DFT results

[rev-vdW-DF2//r2SCAN+rVV10] α-AlF3(11-20), reaction Al* + F* + SiCl4(g) → AlCl* + SiFCl3(g) at a top Al atom (originally bonded to 5 F), 1.39 nm² cell (remark: not checked against measurements): reaction energy of the ligand's uptake = -0.20 eV
[BEEF-vdW on rev-vdW-DF2 geometries] bare wurtzite ZnO(10-10), ordered monolayer of the thiol C4H10S (R-SH → RS* + H*, R = butyl, H* on a surface anion) (remark: not checked against measurements; a small difference, which magnifies errors): reaction energy per added molecule (on going from 2.98 to 3.98 per nm², negative if favourable) = -2.0 eV, reaction energy per added molecule (on going from 3.98 to 4.47 per nm², negative if favourable) = -1.0 eV